At the r2SCAN on HSE06 geometries level, a carbon–beryllium defect pair (C_B–Be_B) in h-boron nitride (#194) (at the measured lattice, charge -1, spin 1/2, about Cs symmetry, nucleus: B with 3 N at 1.40 to 1.48 Å, 2.54 Å from the atom with the most spin) (remark: in a test radical the isotropic part was over 25% off the all-electron value) shows an isotropic ¹¹B hyperfine coupling constant of 6.08 MHz and a dipolar hyperfine coupling T of ¹¹B (A∥ = a_iso + 2T) of 2.45 MHz. At the r2SCAN level, Cu on Ga's site next to Si on Ga's site in zinc-blende GaAs (F-43m) (charge -1) shows a Bader effective charge of an individual As atom at a distance of 4.2 Å from the defect center of -0.76 e, a mean Bader charge on 2 Ga atoms at 4.5 Å from the defect centre of 0.66 e, a mean Bader charge on 4 Ga atoms at 5.3 Å from the defect centre of 0.66 e and a Bader effective charge of an individual Ga atom at a distance of 5.9 Å from the defect center of 0.66 e. At the PBEsol on rescaled r2SCAN geometries level, a free-standing 0.47 nm diameter [2-1-10] nanowire of Ti (P63/mmc) (3 atoms per repeat) shows an electronic density of states at the Fermi energy, N(EF) of 2.35 states/(eV atom). At the dielectric-dependent r2SCAN hybrid on r2SCAN geometries level, Fe_Ga substitutional defect at a 30° Shockley partial with Sb core in GaSb (gallium antimonide) (#216) (Burgers vector 1/6⟨112⟩, line along ⟨110⟩, glide plane (111), core structure: glide set, with its core atoms paired along the line, one defect per 17.3 Å of line) (remark: the same calculation in r2SCAN missed its lab check in Si; includes the potential of a charged line, which depends on the cell; an electronic state is unsure) shows an Eb to the dislocation (q = -1, Eb > 0 attractive) of 0.46 eV. At the HSE06 level, an extra oxygen atom in an interstitial position near the SiO2/SiC(1-100) boundary (4H polytype) (1.8 Å into the 4H-SiC from interface 2, bonded to 1 C + 1 Si at charge +2, bonded to 3 Si at charge -2, Fermi level at the VBM of 4H-SiC, against O2 molecules) (remark: one site in one model; includes a wider rearrangement of the stack; the defect moves or rebonds away from this site; not checked against measurements) shows a defect formation energy in charge state 0 of -1.33 eV. At the rev-vdW-DF2 level, SiH2Cl2 adsorbed on Si-terminated TaSi2(10-12) precovered with 15.7 F per nm² (1.53 nm² cell) (remark: the surface itself rearranges; the layer rearranges into a lower form than its reference; it may split as it lands; the search may have missed a lower arrangement of the layer; may include a further rebuilding of the surface) shows a sum of net atomic Bader charges over the adsorbate of 0.03 e, a ΔWF on adsorption of 0.09 eV and a highest harmonic vibrational frequency of the adsorbate of 2219 cm^-1. According to HSE06, Al on Y's site next to interstitial O in cubic Y2O3 (Ia-3) (charge +1, spin 1/2, on the Y site with 6 O at a mean 2.28 Å, about C1 symmetry, nucleus: Y with 7 O at 2.23 to 2.51 Å, 2.25 Å from the atom with the most spin) (remark: this charge is never the stable one; the isotropic part lacks core polarization) has a smallest-magnitude principal value of the ⁸⁹Y hyperfine tensor of 5.65 MHz, a ⁸⁹Y HFC principal value (middle in magnitude) of 5.83 MHz and a ⁸⁹Y hyperfine A-tensor eigenvalue of largest magnitude of 6.53 MHz. According to RPBE on rescaled r2SCAN geometries, a free-standing 1.47 nm thick (100) film of Cu3Al (Pmmn) (with the a axis shorter than b, 7 atomic layers, 300 K, current along [010]) (remark: not checked against measurements) has a G_ball/W of 16.8 G₀/nm, a conductance per unit cross-section in the ballistic limit of 0.869 ×10¹⁵ S/m², a bulk-normalized ballistic conductance per area of 0.912 and a conductivity ratio σ/σ_bulk assuming equal, constant relaxation times of 0.785.